r2SCAN ΔSCF on r2SCAN+rVV10 geometries run on hydroxylated m-ZrO2(-111) slab with 4.5 bridge-bonded OH per nm² of surface, surface Zr atom (bonded to 6 O, and to S of the adsorbate; 1.6 Å below the adsorbate-free surface's top heavy atom) beside intact adsorbed H2S, at a coverage of 0.75/nm² (remark: its lab check passed, but had no case like this; its calibration, in a metal, may not carry over; at best metastable, as a reacted form is lower; less sure for a transition metal in a compound) finished: Zr 3d5/2 core-level binding energy (CLBE, from the surface's pre-adsorption vacuum level, aligned to one measured peak) = 185.86 eV
PBEsol ΔSCF on r2SCAN+rVV10 geometries run on hydroxylated m-HfO2(001) slab with 7.6 bridge-bonded OH per nm² of surface, Zr atom (in C9H17N2Zr; bonded to H, 2 N and 6 C, and to 3 O of the surface) of the adsorbed product of the step O-H* + ZrCp(NMe2)3 → O-Zr(C5H5)(NMe2)2* + HNMe2, at a coverage of 0.95/nm² (remark: its lab check passed, but had no case like this; its calibration, in a metal, may not carry over; the product may have lower forms; less sure for a transition metal in a compound) finished: Zr 3d5/2 core-level binding energy (CLBE, from the surface's pre-adsorption vacuum level, aligned to one measured peak) = 186.15 eV
HSE06 ΔSCF on r2SCAN+rVV10 geometries run on hydroxyl-covered β-Ga2O3(010) slab with 5.8 terminal and 5.8 bridging OH per nm² of surface, Zr atom (in Cl3Zr; bonded to 3 Cl, and to 3 O of the surface) of the adsorbed product of the step O-H* + ZrCl4 → O-ZrCl3* + HCl, at a coverage of 0.73/nm² (remark: its lab check passed, but had no case like this; its calibration, in a metal, may not carry over; the product may have lower forms; less sure for a transition metal in a compound) finished: Zr 3d5/2 core-level binding energy (CLBE, from the surface's pre-adsorption vacuum level, aligned to one measured peak) = 187.54 eV
PBEsol ΔSCF on r2SCAN+rVV10 geometries run on bare wurtzite ZnO(10-10), Zr atom (in C9H17N2Zr; bonded to 2 N and 5 C, and to 2 O of the surface) of the adsorbed product of the step ZrCp(NMe2)3 → Zr(C5H5)(NMe2)2* + NMe2*, coverage 0.75 per nm² (remark: its lab check passed, but had no case like this; its calibration, in a metal, may not carry over; the product may have lower forms; less sure for a transition metal in a compound) finished: Zr 3d5/2 core-level binding energy (CLBE, from the surface's pre-adsorption vacuum level, aligned to one measured peak) = 186.63 eV
r2SCAN ΔSCF on r2SCAN+rVV10 geometries run on β-Si3N4 (0001) facet functionalized with NH2 at 6.0/nm² and NH at 6.0/nm², Zr atom (in a molecule with no bond to the surface; bonded to 4 N) of intact adsorbed Zr(NMe2)4, at a coverage of 0.67/nm² (remark: its lab check passed, but had no case like this; its calibration, in a metal, may not carry over; less sure for a transition metal in a compound) finished: Zr 3d5/2 core-level binding energy (CLBE, from the surface's pre-adsorption vacuum level, aligned to one measured peak) = 184.62 eV
PBEsol ΔSCF on r2SCAN+rVV10 geometries run on dehydrated a-SiO2 (strained, exposed Si sites, 1.4 free OH nm⁻²), Zr atom (bonded to 4 N, and to O of the surface) of intact adsorbed Zr(NEtMe)4, at a coverage of 0.69/nm² (remark: its lab check passed, but had no case like this; one small patch, and a learned potential made the glass; the surface is metastable, as it has a lower form; its calibration, in a metal, may not carry over; at best metastable, as a reacted form is lower; less sure for a transition metal in a compound) finished: Zr 3d5/2 core-level binding energy (CLBE, from the surface's pre-adsorption vacuum level, aligned to one measured peak) = 185.84 eV
RPBE ΔSCF on r2SCAN+rVV10 geometries run on bare Ru(0001), Zr atom (bonded to 4 N, and to 2 Ru of the surface) of intact adsorbed Zr(NEtMe)4, coverage 0.63 per nm² (remark: its lab check passed, but had no case like this; its calibration, in a metal, may not carry over; less sure for a transition metal in a compound) finished: binding energy of the Zr 3d5/2 photoemission line (zero at the Fermi level, calibrated using one measured line) = 179.87 eV